With PBE+D3(BJ), we obtain for Bi_Te× (next to 1 Bi and 2 Sb) in Bi3Sb3Se4Te5 in P1, no. 1 (supercell size: 30 atoms, reference: pure elements) an energy of formation of 0.51 eV. Calculations on V_Cu× in gamma-copper iodide (supercell size: 32 atoms, chemical potential limit: Cu-rich) with LDA yield an energy of formation of -0.56 eV.